Crystal, Space group, System, Theory, Result
AuNiO2, P-4m2, +2.4% uniaxial strain along [110], GGA-PBEsol, volume 12 Å³/atom
Br1 Cl1 N2 Th2, P21/m, +3% isotropic strain within the (001) plane, r²SCAN, longest distance from Br to its first shell of neighbours 4.218 Å; strain normal to the (001) plane -1.626 %